We ran r2SCAN+rVV10 on Sr3Sc2O5Te (P4/mmm) and found that its E_form is -3.27 eV atom⁻¹.

We ran HSE06 on potassium bismuth telluride (KBiTe) (P4/nmm) and found that its theoretical band-gap energy is 0.00 eV.

When potassium tantalum telluride (KTaTe2) (P2_1/m) is calculated with r2SCAN+rVV10, the atomic volume is 27.8 A^3/atom.

When Rb2Te (P63/mmc) is calculated with r2SCAN, the theoretical band-gap energy is 2.01 eV. Experiment gives Rb2Te (phase not stated) a band gap of 3.3 eV.

We ran G0W0 from r2SCAN on sodium lithium tantalum sulfide (NaLi2TaS4) (I-42m) and found that its minimum direct gap from r²SCAN-based G₀W₀ is 4.77 eV and its difference between the direct and fundamental band gaps (G0W0 from r2SCAN) is 0.31 eV.

When Rb2TeS4 (C2/m) is calculated with HSE06 with spin-orbit coupling, the theoretical band-gap energy is 2.31 eV.

When HoPdPt4 intermetallic (F-43m) is calculated with a learned potential, at 300 K with vibrations, on a structure that the potential relaxed and DFT didn't, the volume at 300 K from a machine-learned potential including vibrational effects is 17.13 A^3/atom.

When calcium lutetium selenide (CaLu2Se4) (R-3m) is calculated with HSE06+D3, the theoretical band-gap energy is 2.34 eV.

We ran r2SCAN on magnesium niobium nitride (Mg2NbN3) (Cm) and found that its static relative permittivity is 42.6.

We ran r2SCAN on potassium palladium carbide (K2PdC2) (P-3m1) and found that its electronic part of the relative permittivity (εel) is 4.94, its wavenumber of the lowest optical phonon at the Γ point is 55 cm⁻¹, its highest phonon frequency at Γ with the non-analytical term correction is 1868 cm⁻¹ and its dielectric factor 1/ε∞ − 1/ε0 in the Fröhlich coupling is 0.1017.

When AlUO3 (Pm-3m) is calculated with r2SCAN+U, the theoretical direct band gap is 1.24 eV.

We ran optB86b-vdW on sodium niobium molybdenum oxide (NaNbMoO6) (Cm) and found that its calculated density is 4.15 g/cm3 and its decomposition energy ΔEd (compound minus competing phases) is 37 meV atom⁻¹.

We ran r2SCAN on lithium zinc fluoride (LiZnF3) (R3c) and found that its magnetic moment per atom is 0.00 μ_B/atom.

We ran an independent-particle absorption spectrum (r2SCAN+rVV10, shifted to HSE06's gap) on Ba3GeS5 (Pnma) and found that its Δn at 589 nm is 0.049, its refractive index at 589 nm is 2.33 and its theoretical offset of the absorption edge above Eg is 0.17 eV.

When Li4O(SO4) (F-43m) (element: O) is calculated with r2SCAN, with a core hole, the site-averaged oxygen 1s XPS binding energy calculated with a core hole is 531.13 eV and the ΔEB of O 1s (max − min over sites) is 5.17 eV.

When rubidium cadmium hafnium fluoride (RbCdHfF7) (Cmcm) is calculated with r2SCAN, the E_form is -3.45 eV atom⁻¹.